DFT results

GGA-PBEsol run on orthorhombic ordered Ga0.75Al0.25Sb0.25As0.75 (space group Amm2) (remark: doubtful: the gap is so narrow that the bands may be inverted) finished: directionally averaged hole effective mass (harmonic mean) = 0.066 m_e
r²SCAN run on CsK3Zn2Se4 (space group Cm) (remark: doubtful) finished: directionally averaged hole effective mass (harmonic mean) = 1.653 m_e
AK13 run on tetragonal LuSc2InN4 (space group I4/mmm) finished: directionally averaged hole effective mass (harmonic mean) = 0.466 m_e
r²SCAN run on AuGeP (space group R3m) finished: directionally averaged hole effective mass (harmonic mean) = 0.271 m_e